Computed values

According to RPBE, Sn on the Cu site at the (101)[010] symmetric tilt grain boundary in θ-CuAl₂ (area per solute atom of 0.92 nm²) (remark: not checked against measurements; a lower structure of the clean boundary exists) has a min E_seg vs. substitutional solute in bulk CuAl₂ (E_seg < 0: segregation favored) of -0.35 eV.